Simulation summary

Formula  Space group  Case  lab value  Functional  Remark  Result
anatase (TiO2)  -  -  formation enthalpy -939.7 kJ/mol, or -3.246 eV/atom (anatase, 298 K)  r²SCAN  -  ΔE_f -3.4 eV per atom
AuCuSn2  P3m1  +2% uniaxial strain along [0001]  -  r²SCAN  doubtful  strain energy per atom 3.576 meV per atom
AlNi2W  #225  -  -  EAM (force field)  -  min. optical phonon freq. at Γ (imag. as negative) 182.8 cm-1
ScInO3  R-3  -  -  LDA  -  single-crystal elastic constant C33 246.6 GPa; single-crystal elastic constant C44 77.05 GPa; Poisson's ratio from the Hill-averaged bulk and shear moduli 0.324; longitudinal acoustic velocity (polycrystalline average) 7.063 km/s; transverse elastic wave velocity in the polycrystal 3.602 km/s; Debye temperature (elastic) 528.2 K
Cr2Nb2CN  #99  -  -  GGA-PBEsol  -  cell volume per atom 11 Å³ per atom
PtGe  #221  -  PtGe (B31, Pnma): band gap 0 eV (a metal, no gap)  GGA-PBEsol  -  calculated bandgap energy 0.0 eV
PdO2  #136  -  -  GGA-PBEsol  -  cell volume per atom 11 Å³ per atom
Ge7C  #12  +2.25% biaxial strain in the (001) plane, other dimensions held  -  LDA  -  density of states N(E) averaged over approximately E_F ± 0.4 eV 0.108 states/eV per atom; strain energy per atom 12.27 meV per atom; direction-averaged in-plane stress σ_ip (positive for tension) 4.144 GPa